Q: What does r2SCAN ΔSCF give for Al on Ga's site next to Zn on Ga's site in InGaZnO4 (space group P2/m) (Ga and Zn ordered in rows, charge -1, atom: Al with 5 O at 1.78 to 1.95 Å, part of the defect) (remark: such values missed their lab check, which had only other elements)?
A: The core-level Al 2p binding-energy shift (relative to Al on Ga's site at charge 0) is -0.57 eV, the initial-state part of the Al 2p shift (relative to Al on Ga's site at charge 0) is -0.57 eV and the final-state (screening) part of the Al 2p shift (relative to Al on Ga's site at charge 0) is 0.00 eV.

Task: estimate the optB88-vdW//rev-vdW-DF2 result for the dissociation of adsorbed Al(C2H5)F2 into adsorbed Al(C2H5)F and F on the Al/Rh-terminated RhAl(110) surface (remark: the same calculation in rev-vdW-DF2 missed its lab check).
Answer: activation barrier from the adsorbed reactant 0.65 eV and energy of the transition state relative to the gas-phase reactant -1.38 eV

Q: What does LDA give for P21/c HfO2 doped with 6.25% Si on cation sites, the dopants filling adjacent cation planes in turn perpendicular to the b axis of the polar phase (Hf30Si2O64 supercell, cell shape and volume relaxed to zero stress) (remark: not checked against measurements)?
A: The energy relative to the polar Pca21 phase is -46.3 meV per formula unit.

Task: estimate the r2SCAN+rVV10//rev-vdW-DF2 result for CH3NHCH on Al/Co-terminated CoAl(110) (remark: the same calculation in rev-vdW-DF2 missed its lab check; some starts fell apart, so it may be short-lived; the slab's lower magnetic state isn't used).
Answer: formation energy (against CH4(g), NH3(g) and H2(g)) 1.63 eV

Q: What does HSE06 on r2SCAN geometries give for an O atom (of a hydroxyl; neighbours Zn at 2.02 Å (which has 5 O), In at 2.29 Å (5 O), In at 2.34 Å (4 O); H at 0.985 Å; 0.99 Å from the defect) at interstitial H (charge -1; as a hydroxyl; nearest metals Zn at 2.4 Å, In at 2.5 Å, In at 2.5 Å, In at 2.6 Å and In at 2.9 Å) in a-In–Ga–Zn–O with cation ratio In:Ga:Zn = 2:3:1 (remark: such values missed their lab check; a learned potential made the glass; metals trap two of the electrons, and in HSE06 such forms are almost never as stable as charge +1; includes a lasting rearrangement of the glass)?
A: The quadrupole coupling C_Q of ¹⁷O is -4.90 MHz and the field-gradient asymmetry η is 0.54.

Task: estimate the PBE0-D3(BJ)//ωB97X-D3(BJ) result for the gas-phase reaction Hf(CH3)2Cp2 + SiH3OH → Hf(OSiH3)(CH3)2Cp + CpH (second reactant: a molecular model of a lone silanol, in its smallest model; surface modeled: silica) (remark: not checked against measurements; part of the path wasn't followed, so the barrier may be higher).
Answer: activation enthalpy at 298 K (from separated reactants, singlet path) 60.4 kJ/mol

Q: What does optB88-vdW//rev-vdW-DF2 give for dissociation of adsorbed AlHF into AlF* and H* on Al-terminated RuAl(100) (remark: the same calculation in rev-vdW-DF2 missed its lab check)?
A: The activation barrier from the adsorbed reactant is 0.70 eV.

Task: estimate the PBEsol result for wurtzite AlN containing 8.33 at.% scandium relative to total cations ((0001)-oriented film at +3% biaxial strain, single Al44Sc4N48 special quasirandom structure) (remark: not checked against measurements).
Answer: lattice constant a 3.245 Å and lattice constant c 4.863 Å

Task: estimate the ωB97M-V/SMD//B3LYP-D4 result for the first transition state in the aqueous oxidation of the Ge-Si bond of Ge(SiH3)(OH)2-SiH3 (a cluster model of SiGe) by HO2⁻ (6 further explicit waters, etchant at 1 mol/L, multistep oxidation; at this point: Si-O forms).
Answer: Ge-Si Wiberg bond order (bond to the leaving group) 0.93, intrinsic atomic orbital charge on the central Ge 0.83 e and intrinsic atomic orbital charge on the leaving Si 0.45 e

Task: estimate the LAK on r2SCAN geometries result for a Zn atom (bonded to 4 O; 3.26 Å from the defect) at an O vacancy (charge 0; the missing O was bonded to 4 Zn; nearest metals Zn at 1.5 Å, Zn at 1.9 Å, Zn at 2.2 Å, Zn at 2.3 Å and Zn at 3.3 Å) in amorphous In-Zn oxide (In:Zn = 1:3) (remark: such values missed their lab check; a learned potential made the glass; includes a lasting rearrangement of the glass).
Answer: quadrupole coupling C_Q of ⁶⁷Zn 13.2 MHz

Task: estimate the r2SCAN+rVV10 result for the reaction CoCp(CO)2 → CoC7H5O2* (in which the surface's Si-N bond parts; CoCp(CO)2 = dicarbonyl(cyclopentadienyl)cobalt) on a-Si3N4 with 4.3 NH2/nm² and 4.3 NH/nm² (cell footprint 1.16 nm²) (remark: this method missed its lab check on barriers; its edge-sharing tetrahedra may be unusually reactive; one patch of a glass that a learned potential made; the slab has a lower form).
Answer: activation barrier (from the adsorbed state) 1.53 eV and transition-state energy (relative to the separated reactants) 0.78 eV

Task: estimate the transition-state theory on ωB97M-V//r2SCAN+rVV10 result for the reaction N-H* + SiMe3(NMe2) → N-SiMe3* + HNMe2 (SiMe3(NMe2) = (dimethylamino)trimethylsilane) on a-Si2N2O (NH2: 1.7 nm⁻², OH: 3.4 nm⁻², NH: 3.4 nm⁻²) (supercell area 1.18 nm², p_gas = 10 Pa) (remark: r2SCAN+rVV10 missed its lab check on sticking probabilities; its edge-sharing tetrahedra may be unusually reactive; one patch of a glass that a learned potential made; the slab has a lower form; with estimated vibrations).
Answer: log10 of the rate constant of the reaction from the adsorbed state in s⁻¹ (250 °C) -0.1